DFT results

Q: What does r²SCAN+rVV10 give for CdBi2S4 in C2/m?
A: The heat of formation is -0.55 eV atom⁻¹.

Task: estimate the r²SCAN result for NiBaTe3 in P21/m.
Answer: heat of formation -0.90 eV atom⁻¹

Task: estimate the r²SCAN+rVV10 result for CrNbP3 in P21/m.
Answer: heat of formation -0.65 eV atom⁻¹

Q: What does r²SCAN give for RuZnY2O6 in P21/c?
A: The heat of formation is -2.59 eV atom⁻¹.

Q: What does r²SCAN give for Y2Sr3P4 in C2/m?
A: The heat of formation is -1.48 eV atom⁻¹.

Q: What does r²SCAN+rVV10 give for Sn3Cu2SiN4 in P21?
A: The heat of formation is -0.21 eV atom⁻¹.

Q: What does r²SCAN give for Y6O10 in P21/m?
A: The heat of formation is -3.59 eV atom⁻¹.

Q: What does r²SCAN+rVV10 give for Al5Sb4P in Cc?
A: The heat of formation is -0.30 eV atom⁻¹.

Task: estimate the r²SCAN result for Mn3WN4 in I-42m.
Answer: heat of formation -0.64 eV atom⁻¹

Q: What does r²SCAN give for BaGeO2(SO4) in Cmcm?
A: The heat of formation is -1.97 eV atom⁻¹.

Q: What does r²SCAN give for SnGa2Fe in P4/nmm?
A: The heat of formation is 0.00 eV atom⁻¹.

Task: estimate the r²SCAN result for Pt2MoTi in P21/m.
Answer: heat of formation -0.71 eV atom⁻¹

Q: What does r²SCAN+U+rVV10 give for MnRhO5Se in P1?
A: The heat of formation is -1.22 eV atom⁻¹.

Task: estimate the r²SCAN result for Cu2SrF6 in C2/m.
Answer: heat of formation -2.61 eV atom⁻¹

Q: What does r²SCAN give for Cu2WBa in P-3m1?
A: The heat of formation is 0.04 eV atom⁻¹.

Task: estimate the r²SCAN result for Al2NiSc in Cmcm.
Answer: heat of formation -0.69 eV atom⁻¹